Computed values

Rb2NaGaAs2 [Pccm, no. 49] / HSE06 / calculated VBM–CBM gap: 1.40 eV
Li2Mn2OTe2 [I4/mmm, no. 139] / r2SCAN / density ρ: 5.03 g/cc / ΔE vs. competing phases: 18 meV/atom / E_coh per atom: 3.63 eV atom⁻¹
NaRhSb [P4/nmm, no. 129] / r2SCAN / E_form: -0.51 eV atom⁻¹
Li2LuBe2As3 [R-3m] / r2SCAN+rVV10 / bulk modulus B: 73 GPa
Rb2Zn3S4 [Ibam, no. 72] / r2SCAN / clamped-ion permittivity ε_∞ computed with the r2SCAN functional: 4.18
SrCo(AsO4)(OH) [P212121] / r2SCAN+U / net spin moment: 0.00 μB/atom
Mn2FePt [P4/mmm, no. 123] / PBE / maximum on-site magnetic moment: 3.20 μ_B / magnetisation μ_0M: 0.39 T / spin polarization ratio at the Fermi energy (absolute value): 45 %
MnNi2Be [P4/mmm, no. 123] / r2SCAN / density ρ: 7.36 g/cc / ΔE vs. competing phases: 12 meV/atom / E_coh per atom: 4.45 eV atom⁻¹ / total DOS at the Fermi energy: 0.17 per eV per atom